Calculated properties

1. hydroxylated α-cristobalite SiO2(101) with 4.9 single silanols per nm², reaction O-H* + VOCl3 → O-VOCl2* + HCl (first ligand exchange), 1.63 nm² surface cell: transition-state theory on rev-vdW-DF2//r²SCAN+rVV10 (remark: r2SCAN+rVV10 missed its lab check on barriers) log10 k_ads→TS (k in s⁻¹) at 300 °C 8.1, log10 k_ads→TS (k in s⁻¹) at 400 °C 8.7
2. IGZO [P2/m, No. 10], Mg_Zn-W_In pair, row-ordered Ga/Zn, charge state +3, at the In site coordinated by 6 O (2.15–2.21 Å): DFT-r2SCAN Bader charge of one O atom 3.1 Å from the defect center -1.37 e, Bader charge of one In atom 3.2 Å from the defect center 1.94 e, Bader charge of one Zn atom 3.7 Å from the defect center 1.33 e, Bader charge of one O atom 3.7 Å from the defect center -1.25 e, Bader charge of one O atom 3.8 Å from the defect center -1.34 e, Bader charge of one Zn atom 4.2 Å from the defect center 1.33 e
3. adsorbate-free Ru (0001) facet, Pt atom (in C9H15Pt; bonded to 8 C) of the adsorbed product of the step Pt(MeCp)Me3 → C9H15Pt* + H* (Pt(MeCp)Me3 dissociates at a C-H bond of the ring's methyl), adsorption density 0.99 nm⁻²: RPBE ΔSCF on r²SCAN+rVV10 geometries (remark: its lab check passed, but had no case like this; its calibration, in a metal, may not carry over; the product may have lower forms; a charge-transfer final state, so the main line may lie higher; less sure for a transition metal in a compound) Pt 4f7/2 core-level binding energy relative to E_F (calibrated against one experimental peak) 73.33 eV